DFT results

According to r2SCAN, 10M martensite GaMnNi2 [C2/m] has a maximum local magnetic moment of 3.61 μ_B, a volume magnetization μ_0M of 1.12 T, an abs((N_↑ − N_↓)/(N_↑ + N_↓)) at E_F of 14 % and an energy advantage of parallel spin alignment over the best alternative arrangement of 22 meV per magnetic atom. Measurements on GaMnNi2 (14M martensite) find a saturation magnetisation of 0.603 T (nominal composition). Measurements on GaMnNi2 (L2_1, Fm-3m) find an ordered moment of 3.86 μB (for Mn). According to PBE, ScHf2O6 [P42/mnm] has a maximum local magnetic moment of 0.12 μ_B, a volume magnetization μ_0M of 0.07 T, an abs((N_↑ − N_↓)/(N_↑ + N_↓)) at E_F of 60 % and an energy advantage of parallel spin alignment over the best alternative arrangement of 1 meV per magnetic atom.